First-principles data

Q: What does r²SCAN give for substitutional cadmium on the indium site (site 1 of 2) in InAg$_{2}$ [P$\bar{6}$2m] (substituted fraction x = 1/9) (remark: doubtful: the k-mesh, or the interpolation on it, may be too coarse)?
A: The substitution energy is -0.2 eV.

Task: estimate the MACE-MPA-0 (machine-learned potential) result for Al$_{5}$Ti (1 0 0) [C2/m] (11.7 Å slab).
Answer: surface energy 1.1 J/m2

Task: estimate the MACE-MPA-0 (machine-learned potential) result for Nb substituting for Hf (site 1 of 3) in Hf5RuZn4 [P4/mmm] (1 in 20).
Answer: substitution energy 0.5 eV

Q: What does r²SCAN give for Sn$_{2}$Cu$_{3}$Pd$_{4}$ (1 0 0) [C2/m] (8.0 Å slab)?
A: The work function is 4.5 eV.

Task: estimate the LDA result for substitutional cadmium on the gallium site (site 3 of 6) in Ga$_{6}$TeSe$_{2}$S$_{3}$ [P3m1] (substituted fraction x = 1/18) (remark: doubtful: it includes the strain energy of another functional's geometry).
Answer: substitution energy 0.8 eV

Q: What does HSE03 give for substitutional nickel on the cobalt site in CoY$_{3}$Sr [R$\bar{3}$m] (substituted fraction x = 1/7)?
A: The density of states within about 0.4 eV of the Fermi level is 1.113 states/eV per atom.

Q: What does rVV10 give for SbTeCl [P3m1]?
A: The volume is 32 Å³/atom.

Task: estimate the optB88-vdW result for AuKC$_{2}$ (1 1 0) [P4/mmm] (6.0 Å slab) (remark: doubtful: it includes the strain energy of another functional's geometry).
Answer: surface energy 0.3 J/m2

Task: estimate the HSE result for a neutral Al-on-N antisite (site 2 of 2) in Zr4AlN3 [P63/mmc] (48-atom cell, from the pure elements) (remark: doubtful: it includes the strain energy of another functional's geometry).
Answer: defect formation energy 6.8 eV

Q: What does MS-PBEl give for a neutral Bi vacancy in Ba2Bi [I4/mmm] (30-atom cell)?
A: The density of states within about 0.4 eV of the Fermi level is 0.758 states/eV per atom.

Task: estimate the GGA-PBEsol result for a neutral germanium vacancy defect (6-fold site) in HfGe$_{4}$SiN$_{8}$ [R3m] (calculated in a cell of 28 atoms).
Answer: mean outward shift of the defect site's first shell of neighbours 0.097 Å and largest shift of a host atom 0.428 Å

Task: estimate the r²SCAN result for ordered Cd$_{0.6}$Zn$_{0.4}$S (1 0 0) [C2] (17.9 Å slab).
Answer: ionization energy 6.3 eV

Task: estimate the LDA result for C14 YOs2 [P63/mmc].
Answer: density of states within about 0.4 eV of the Fermi level 0.937 states/eV per atom

Task: estimate the r²SCAN result for Nb$_{3}$TiC$_{2}$P$_{2}$ [P3m1].
Answer: lattice constant a 3.276 Å, lattice constant c 11.51 Å, density 6.405 g/cm³, mean distance to the nearest neighbour 2.294 Å and shortest distance between two atoms 2.182 Å

Q: What does HSE give for KCl$_{3}$ [P$\bar{1}$]?
A: The calculated widest gap near the Fermi level is 3.733 eV and the calculated gap between filled and empty levels is 3.733 eV.

Q: What does SCAN+rVV10 give for the (10-10) surface of Pb2SnS2Te [P-3m1] (7.4 Å film) (remark: doubtful: it includes the strain energy of another functional's geometry)?
A: The surface energy is 0.3 J/m2.

Task: estimate the rev-vdW-DF2 result for substitutional sulfur on the oxygen site in RuNbK$_{2}$O$_{6}$ [Fm$\bar{3}$m] (substituted fraction x = 1/24).
Answer: density of states within about 0.4 eV of the Fermi level 0.489 states/eV per atom

Task: estimate the OFR2 result for ScZr5Ru4 [P4/mmm] (remark: doubtful: it includes the strain energy of another functional's geometry).
Answer: energy of formation -0.5 eV/atom

Task: estimate the HSE result for ZnHgCdS$_{3}$ (1 0 0) [P2$_{1}$] (12.0 Å slab).
Answer: ionization energy 6.5 eV

Q: What does r²SCAN give for a neutral iodine vacancy defect in Ac$_{3}$O$_{4}$I [P4/mmm] (calculated in a cell of 32 atoms)?
A: The mean outward shift of the defect site's first shell of neighbours is -0.001 Å and the largest shift of a host atom is 0.007 Å.

Q: What does GGA-PBEsol give for CdPbSe$_{2}$ (10$\bar{1}$0) [P6$_{3}$mc] (11.0 Å slab)?
A: The calculated band gap is 1.2 eV.

Task: estimate the rev-vdW-DF2 result for Al substituting for Te (6-fold site) in Te4O9 [R-3] (1 in 8).
Answer: substitution energy -1.5 eV

Q: What does HSE give for Cu$_{2}$CaS$_{2}$ (11$\bar{2}$0) [P$\bar{3}$m1] (7.7 Å slab)?
A: The calculated band gap is 2.2 eV.

Q: What does r2SCAN+D3(BJ) give for a sheet of ZrS2Br2 [P-1] (2 layers)?
A: The hole mass (harmonic mean over directions) is 3.074 m_e.

Task: estimate the GGA-PBEsol result for AuLiP$_{2}$ (0 1 0) [C2/m] (14.5 Å slab).
Answer: surface energy 0.9 J/m2

Task: estimate the vdW-DF-cx result for an atomically thin sheet of SiTe [C2] (3 ML).
Answer: electron affinity 3.8 eV

Q: What does GW (G0W0 from PBEsol) give for AlGa3S3Se [Cm]?
A: The calculated band gap is 2.0 eV.

Q: What does HSE give for Cs substituting for K in KTlTe5 [Cm] (1 in 4)?
A: The calculated widest gap near the Fermi level is 0.688 eV and the calculated gap between filled and empty levels is 0.688 eV.

Q: What does HISS give for CoErSi$_{2}$ [Cmcm]?
A: The calculated band gap is 0.0 eV.

Q: What does r²SCAN give for NiCo$_{5}$Rh$_{2}$ [R3m] (remark: doubtful: it includes the strain energy of another functional's geometry)?
A: The energy of formation is 0.0 eV/atom.

Task: estimate the HSE result for PtMoHf$_{2}$Si$_{2}$ (0 1 0) [Pmc2$_{1}$] (15.4 Å slab) (remark: doubtful: it includes the strain energy of another functional's geometry).
Answer: surface energy 2.5 J/m2

Q: What does GGA-PBEsol give for GaCoRuGe (1 1 0) [F$\bar{4}$3m] (10.4 Å slab)?
A: The work function is 4.9 eV.